Compound	Space group	Functional	Average volume per atom [Å³ per atom]
Be1 Mg3 Po4	No. 121	HSEsol	32.9